## epsilon-Al8Fe5, Ru dopant on a Fe site (Ru_Fe) (13-fold site), substitution level 1/10
WC results
mean density of states in a window of roughly ±0.4 eV centred on EF: 0.547 states/eV per atom
spin polarization around the Fermi energy: -49.75 %
total magnetization of the cell: 14.64 μB
maximum local spin moment: 2.025 μB